Cu$_{21}$AuIr$_2$ (P2/m) by EV93 => DOS within ~0.4 eV of E$_F$ 0.458 states/eV per atom
VIr3Ga2 (P4/mmm), at 5 GPa by HSE06 => DOS within ~0.2 eV of E$_F$ 0.310 states/eV per atom, G$_{Hill}$ 117.1 GPa, E$_{Hill}$ 310.2 GPa, second-order elastic constant C$_{12}$ 175.1 GPa, second-order elastic constant C$_{13}$ 239.9 GPa, second-order elastic constant C$_{33}$ 367.3 GPa
SnSiO$_3$ (R3m) by GGA-PBEsol => average electron effective mass 0.32 m₀
FeCuSb (P4/nmm) by GGA-PBEsol => lowest ω$_{opt}$(Γ) (< 0 if imaginary) 89.56 cm^-1